Computed values

According to HSE06 hybrid DFT, orthorhombic Bi₅Nb₃O₁₅ (space group Pnc2, no. 30) has a mean electron mass within the layers in HSE06 of 0.575 mₑ.
At the HSE06 hybrid DFT level, monoclinic AgCd₃Cl₈ (space group C2/m, no. 12) (remark: without spin-orbit coupling) shows a mean electron mass within the layers in HSE06 of 1.29 mₑ.